Simulation summary

* interstitial Co in amorphous GeO2, charge state +1, EF at midgap, averaged over the lowest-energy site of each cell: r2SCAN+rVV10 on r2SCAN geometries (remark: not checked against measurements; a learned potential made the glass) formation energy in the Co-rich limit (bulk Co reference) 0.57 eV, solution energy relative to a free Co atom -4.32 eV
* CuCl(110) surface, ligand transfer Cl* + Sn(acac)2 → acac* + SnCl(acac), which hands acac to a top Cu atom (originally bonded to 3 Cl), simulation cell with a 1.60 nm² cross-section parallel to the surface: HSE06-D3(BJ)//r2SCAN+rVV10 (remark: r2SCAN+rVV10 missed its lab check on barriers; a higher saddle may lie on the way; a lower path may exist; the saddle may be that of another motion; the whole slab distorted, so it may not be the real surface) activation barrier relative to the adsorbed state 1.68 eV, transition-state energy relative to the separated reactants 0.26 eV, reverse reaction barrier with the products still adsorbed 0.61 eV
* aqueous-phase Si–C scission by F⁻ in the Si(OH)3-CH2Si(OH)3 cluster model of SiC or SiCO, 3 additional explicit water molecules, 1 M etchant, associative mechanism: ωB97M-V/SMD//B3LYP-D4 (remark: this method missed its lab check) Eel(reactant complex) − Eel(separated reactants) -76.3 kJ/mol, electronic energy of transition state 1 (silicon–fluorine bond formation) referenced to the infinitely separated reactants -45.7 kJ/mol, relative electronic energy of the adduct intermediate (separated reactants set to zero) -54.6 kJ/mol, electronic energy ΔEel of the second TS (H transfer with rupture of the Si–C bond) referenced to the infinitely separated reactants 41.4 kJ/mol, ΔEel(separated reactants → product complex) -151.1 kJ/mol
* Rh(acac)3* -> Rh(CH3C(O)CHC(CH2)O)(acac)2* + H* on Rh(211), O precoverage 5.6 per nm², 1.78 nm² cell, acac: acetylacetonate: RPBE//rev-vdW-DF2 (remark: any barrier to entering the layer is left out) ETS relative to the gas-phase reactant 1.73 eV